formula & space group & case & functional & remark & result \\
\hline
amorphous SiO$_{2}$ surface carrying 2.1 × 10¹⁴ OSi(CH3)3/cm² and 2.1 × 10¹⁴ OH/cm² & - & band of the O-H stretch of weakly hydrogen-bonded OH bonded to Si (2 modes per cell), lateral cell size 1.5 nm² & DFT (PBEsol) & such values missed their lab check in r2SCAN+rVV10; one small patch, and a learned potential made the glass & mean harmonic wavenumber weighted by IR intensity 3556 cm^-1 \\
elemental silicon-I & - & substitutional Sn next to a C interstitial defect (Sn$_{\mathrm{Si}}$–C$_{\mathrm{i}}$), charge +1, Cs symmetry, local vibrational mode: the highest of 2 & PBEsol at r2SCAN's lattice & - & harmonic wavenumber for a supercell of 64 lattice sites with single-k-point sampling 992 cm^-1 \\
beta-gallia & - & Fe replacing Ga next to a H interstitial defect (Fe$_{\mathrm{Ga}}$–H$_{\mathrm{i}}$), charge +1, at a 6-fold site of Ga, Cs symmetry, local vibrational mode: the highest of 3, mainly a stretch of O-H & HSE06 at r2SCAN's lattice & rough, as the stretch pulls hard on its neighbours & harmonic wavenumber 2172 cm^-1 \\
wurtzite ZnO & P63mc & S on O's site next to Sn on Zn's site, charge +2, C3v symmetry, local vibrational mode: the 2nd highest of 2 found about its light atoms, 2-fold degenerate, in a phonon gap & DFT (r2SCAN) & its lab check passed, but had no case like this; further local modes may be missing & harmonic wavenumber 326 cm^-1; harmonic wavenumber ω for the ³⁴S-labeled defect (³⁴S replacing its own ³²S) 319 cm^-1 \\
β-Si$_{3}$N$_{4}$(0001) surface terminated with 6.0 NH$_{2}$ and 6.0 NH per nm² & - & band of the wag of NH2 bonded to Mo (mixed with the Mo-N stretch of NH2 bonded to Mo; one mode per cell) at the reacting site after the step N-MoCl4* + NH3 → N-MoCl3(NH2)* + HCl (earlier: MoCl5 binds at N-H and loses Cl as HCl; one surface proton had also moved), lateral cell size 1.5 nm² & r2SCAN+rVV10 & such values missed their lab check in r2SCAN+rVV10; the product may have lower forms; less sure, as it couples to atoms that were held & harmonic wavenumber 507 cm^-1; harmonic vibrational frequency upon H-to-D isotopic substitution 397 cm^-1 \\
HfO2 & Pca21 & vacancy of O next to interstitial H, charge +1, at a 3-fold site of O, C1 symmetry, local vibrational mode: the highest of 3 & PBEsol at r2SCAN's lattice & the H fills the vacancy & harmonic wavenumber 1273 cm^-1 \\
4H-carborundum & - & C interstitial (C$_{\mathrm{i}}$), 4H polytype, charge +2, Cs symmetry, local vibrational mode: the highest of 2, mainly a stretch of C-C & DFT (r2SCAN) & - & harmonic wavenumber 1744 cm^-1; ω$_{harm}$ (¹²C → ¹³C at the defect's C) 1710 cm^-1; harmonic frequency with one ¹²C atom 1.27 Å from the defect's C replaced by ¹³C 1710 cm^-1 \\
Ge(100)-(2×1), with one H on each dimer atom & - & band of the rock of CH3 bonded to N (the 2nd highest in wavenumber of 3 such; 3 modes per cell) at the reacting site after the step Ge-H* + Hf(NMe2)4 → Ge-Hf(NMe2)3* + HNMe2, 1.3 nm² cell & DFT (PBEsol) & the product may have lower forms & mean harmonic wavenumber weighted by IR intensity 1098 cm^-1 \\
AlN(10-10), with one NH2 on each top Al and one H on each top N & - & band of the N-H stretch of hydrogen-bonded NH2 bonded to Al (one mode per cell) at the reacting site after the step N-H* + SiMe3(NMe2) → N-SiMe3* + HNMe2, 0.9 nm² cell & r2SCAN+rVV10 & the product may have lower forms & harmonic wavenumber 3439 cm^-1; harmonic vibrational frequency upon H-to-D isotopic substitution 2496 cm^-1 \\
hydroxylated α-Al$_{2}$O$_{3}$(0001) with a bridging OH density of 15.3 nm⁻² & - & band of the O-H stretch of hydrogen-bonded OH bonded to two Al (mixed with the O-H stretch of weakly hydrogen-bonded OH bonded to two Al; the highest in wavenumber of 3 such; one mode per cell) at the reacting site after the step O-H* + SiMe3Cl → O-SiMe3* + HCl, lateral cell size 1.4 nm² & r2SCAN+rVV10 & such values missed their lab check in r2SCAN+rVV10; the product may have lower forms & harmonic wavenumber 3842 cm^-1; harmonic vibrational frequency upon H-to-D isotopic substitution 2796 cm^-1 \\
diamond (carbon) & - & substitutional Si next to a H interstitial defect (Si$_{\mathrm{C}}$–H$_{\mathrm{i}}$), charge -1, C3v symmetry, local vibrational mode: the 2nd highest of 2, 2-fold degenerate & PBEsol at r2SCAN's lattice & - & harmonic wavenumber 1845 cm^-1 \\
wurtzite gallium mononitride & - & O interstitial defect (O$_{\mathrm{i}}$), charge 0, Cs symmetry, local vibrational mode: the 3rd highest of 3, in a phonon gap & HSE06 at r2SCAN's lattice & its lab check passed, but had no case like this & harmonic wavenumber 385 cm^-1 \\
gaseous CFCl⁻ & - & doublet, anion of: chlorofluoromethylene & ωB97X-D3(BJ) & - & ω$_{harm}$ (mode 1 of 3, numbered by increasing wavenumber) 273 cm^-1; ω$_{harm}$ (mode 2 of 3, numbered by increasing wavenumber) 473 cm^-1; ω$_{harm}$ (mode 3 of 3, numbered by increasing wavenumber) 918 cm^-1 \\
gaseous SiO(OH)⁺ & - & singlet, cation of: hydroxooxosilicon & ωB97X-D3(BJ) & - & ω$_{harm}$ (mode 1 of 6, numbered by increasing wavenumber) 246 cm^-1; ω$_{harm}$ (mode 2 of 6, numbered by increasing wavenumber) 252 cm^-1; ω$_{harm}$ (mode 3 of 6, numbered by increasing wavenumber) 397 cm^-1; ω$_{harm}$ (mode 4 of 6, numbered by increasing wavenumber) 993 cm^-1; ω$_{harm}$ (mode 5 of 6, numbered by increasing wavenumber) 1478 cm^-1; ω$_{harm}$ (mode 6 of 6, numbered by increasing wavenumber) 3791 cm^-1 \\
gaseous S(O)H⁻ & - & singlet, anion of: hydridooxosulfur & ωB97X-D3(BJ) & - & ω$_{harm}$ (mode 1 of 3, numbered by increasing wavenumber) 890 cm^-1; ω$_{harm}$ (mode 2 of 3, numbered by increasing wavenumber) 1020 cm^-1; ω$_{harm}$ (mode 3 of 3, numbered by increasing wavenumber) 2408 cm^-1 \\
monoclinic zirconium oxide & - & F replacing O next to a H interstitial defect (F$_{\mathrm{O}}$–H$_{\mathrm{i}}$), charge 0, at a 3-fold site of O, C1 symmetry, local vibrational mode: the highest of 3 & RPBE at r2SCAN's lattice & - & harmonic wavenumber for a supercell of 72 lattice sites with single-k-point sampling 1358 cm^-1 \\